Calculated properties

trigonal ordered ZnCl1.5Br0.5 (space group P3m1, No. 156) was studied in PBE+D3(BJ), where its bulk modulus equals 24 GPa.